Simulation summary

With ωB97M-V/SMD//B3LYP-D4 with no outer waters and a literature proton hydration energy, we obtain for the aqueous equilibrium [Zr(OH)2(H2O)6]²⁺ ⇌ [Zr(OH)3(H2O)3]⁺ + 2 H2O + H⁺ (remark: this method missed its lab check; the method's mean absolute error on like measurements is 4.1 log units) a pKa at 25 °C of -5.2 and a standard Gibbs energy of reaction at 25 °C of -29.8 kJ/mol.
Calculations on an In atom (bonded to 6 O at 2.11 to 2.30 Å) in amorphous InGaZnO4 of low density (4.75 g/cm³) (defect-free, quenched sample 2) with r2SCAN with semicore states (remark: such values missed their lab check, which had only other elements; a learned potential made the glass) yield a quadrupole coupling C_Q of ¹¹⁵In of 234 MHz.
With transition-state theory on optB88-vdW//r2SCAN+rVV10 (no better than guessing on published processes), we obtain for the initial uptake of tricarbonyl(2,3-dimethylbutadiene)ruthenium after the inhibitor acetic acid (100 Pa; a layer with a one-molecule gap in each cell wherever it stays, which leaves SiOCH with none) on bare Ru(0001) versus methylated amorphous SiO2 (SiOCH model) with 2.8 Si-CH3 per nm² and 1.4 OH per nm² (under 10 Pa of precursor) (remark: r2SCAN+rVV10 missed its lab check on sticking probabilities; first steps on ideal surfaces, not a film's selectivity; one patch of a glass that a learned potential made; the slab may have a lower form; this approach missed its lab check on selectivity; uptake on Ru(0001) is rough; uptake on SiOCH may be too low) a log10 of the uptake rate on Ru(0001) over that on SiOCH (150 °C) of -15.2.
Calculations on the reaction [C4H10O3P]* + Mo(cht)(CO)3 → [C4H10O3P]Mo(cht)(CO)2* + CO (Mo(cht)(CO)3 = tricarbonyl(cycloheptatriene)molybdenum) at a full inhibitor layer of butylphosphonic acid (bound by BuPO3H2 + OH* → PC4H10O3* + H2O; 5.4 per nm²) on amorphous Al2O3 film surface with an areal OH density of 7.2/nm² (cell footprint 1.11 nm², gas pressure set to 10 Pa) with transition-state theory on rev-vdW-DF2//r2SCAN+rVV10 (remark: not checked against measurements; a higher saddle may lie on the way; from a constrained structure, not a true saddle; one patch of a glass that a learned potential made; the reference layer relaxed to a lower form; the slab has a lower form; with estimated vibrations) yield a log10 of the net rate per site in s⁻¹, ignoring competing reactions (150 °C) of -30.6, a log10 of the net rate per site in s⁻¹, ignoring competing reactions (250 °C) of -25.2 and a log10 of the net rate per site in s⁻¹, ignoring competing reactions (350 °C) of -21.5.
With transition-state theory on r2SCAN+rVV10, we obtain for the reaction Hf(NMe2)4 → Hf(NMe2)3* + NMe2* (Hf(NMe2)4 = tetrakis(dimethylamido)hafnium) at a full inhibitor layer of isopropanol (bound by iPrOH → C3H7O* + ½ H2; 3.8 per nm²), less one molecule per cell, on clean ruthenium (0001) surface (cell footprint 1.57 nm², gas pressure set to 10 Pa) (remark: not checked against measurements; no saddle was found; the inhibitors move aside, over an unknown barrier; the product can fall back, so it assumes a further step that takes 1 s; the products lie above the transition state; with estimated vibrations) a log10 of the net rate per site in s⁻¹, ignoring competing reactions (150 °C) of -16.4, a log10 of the net rate per site in s⁻¹, ignoring competing reactions (250 °C) of -17.1 and a log10 of the net rate per site in s⁻¹, ignoring competing reactions (350 °C) of -17.5.
Calculations on an H atom (neighbours Ga at 1.56 Å (which has 3 O), Zn at 1.88 Å (3 O); nearest O at 2.67 and 2.69 Å; H at 2.16 Å) at an O vacancy holding two H (charge 0; as two H on metals; the missing O was bonded to 2 Ga and 1 Zn; nearest metals Ga at 1.9 Å, Zn at 1.9 Å, Ga at 2.2 Å, Ga at 2.8 Å and In at 3.6 Å) in amorphous indium gallium zinc oxide with an atomic ratio of In:Ga:Zn = 2:1:1 with LAK on r2SCAN geometries (remark: such values missed their lab check, which had only other elements; a learned potential made the glass; includes a lasting rearrangement of the glass) yield a quadrupole coupling C_Q of ²H of 0.083 MHz and a field-gradient asymmetry η of 0.28.
Calculations on a 6-atom Mo cluster on bare Si(100), with buckled dimers (p(2×2)) (lowest form found, unreacted with the surface) with r2SCAN+rVV10 (remark: this method missed its lab check; may include a change of the surface itself; an atom lies within the surface; rests on an intact structure that is metastable against reacting with the surface) yield a binding energy per atom against isolated adatoms (positive if bound) of 0.63 eV, an energy per atom relative to the bulk metal of 1.26 eV, a binding energy per atom against free atoms (positive if bound) of 4.73 eV, an energy to split into adsorbed clusters of 4 and 2 atoms of 0.33 eV and an energy to split into adsorbed clusters of 3 and 3 atoms of 1.29 eV.
With r2SCAN, we obtain for interstitial O in amorphous Ga-Zn-O with an Ga/Zn atomic ratio of 2/1 (at a site where it rests at charge 0 as a peroxide ion, with O bonded to Ga at 1.92 Å, Zn at 1.96 Å, and O bonded to Ga at 1.87 Å) (remark: a learned potential made the glass; not checked against measurements, and a related check on crystals missed; the RPA puts such levels lower in energy; one site in one model; the holes would rather be in the valence band) a transition level below conduction band (0/-2) of 1.62 eV.
Calculations on the gas-phase reaction YCp2Ph → YCp2 + Ph with PBE0-D3(BJ) (remark: not checked against measurements) yield a bond dissociation enthalpy at 298 K of 330.5 kJ/mol and a reaction entropy at 298 K and 1 bar of 175 J/(mol K).
With LAK + Landauer transport, we obtain for the CsCl-type NiAl Σ3 (112)[1-10] symmetric tilt boundary with Si replacing Al (2.49 solutes per nm² of boundary) (remark: the same calculation in r2SCAN missed its lab check on pure metals' clean boundaries; may not be converged) a specific resistance added to the clean boundary's of 0.040 fΩ m², a specific resistance of 0.346 fΩ m², a mean electron reflection probability of 26.5 % and a Landauer conductance per area of 0.7678 ×10¹⁵ S/m².
Calculations on Zn on Si's site in Si2N2O (space group Cmc21) (net spin 3 μB at charge +1 and 2 μB at charge 0, in a metastable form at charge 0) with r2SCAN (remark: the spin is unsure; from an extrapolated curve; such values missed their lab check) yield a relaxation energy (charge +1, from the geometry of charge 0) of 0.49 eV and a Huang Rhys factor (charge +1, from the geometry of charge 0) of 7.3.
With LAK on r2SCAN geometries, we obtain for an O atom (bonded to 2 In and 1 Ga at 1.83 to 2.17 Å) in amorphous In-Ga-Zn oxide (In:Ga:Zn = 3:2:1) (defect-free, quenched sample 1) (remark: such values missed their lab check; a learned potential made the glass) a quadrupole coupling C_Q of ¹⁷O of 4.60 MHz.
Calculations on the gas-phase reaction SiMeCl3 + H2O → SiMeCl2(OH) + HCl with PBE0-D3(BJ) (remark: not checked against measurements; the barrier from the reactants' complex may be much higher) yield an activation enthalpy at 298 K (one step, from separated reactants) of 71.3 kJ/mol and an activation entropy at 298 K and 1 bar (one step, from separated reactants) of -146 J/(mol K).
Calculations on a N interstitial defect in cobalt (space group Fm-3m) (ferromagnetic, energetically preferred site, N with 6 Co neighbors) with RPBE (remark: rough, from a coarse k-mesh) yield a relaxation volume of 4.8 Å³.
Calculations on nitrogen substituting for oxygen in amorphous In2O3 (O site with O–In bonds of 2.02, 2.10 and 2.16 Å before defect formation, ε_F at the CBM, μ = ½E(N2) and ½E(O2)) with HISS (remark: a learned potential made the glass; not checked against measurements, and a related check on crystals missed; a single hole may be bound too weakly; one site in one model) yield a formation energy (charge 0) of 4.64 eV.
With rev-vdW-DF2, we obtain for OOH adsorbed on Cu(111) a shortest bond from adsorbate O to surface Cu of 1.98 Å, a O-O bond length within the adsorbate of 1.57 Å and a O-H bond length within the adsorbate of 0.98 Å.